Computed values

* α-cristobalite SiO2(101) surface with 4.9 single silanol groups per nm², band of the C-H stretch of CH2 bonded to C and N (the higher in wavenumber of 2 such; 7 modes per cell) at the reacting site after the step O-H* + Hf(NEt2)4 → O-Hf(NEt2)3* + HNEt2, 1.6 nm² cell: PBEsol (remark: the product may have lower forms) mean length of the bonds involved in the stretch 1.110 Å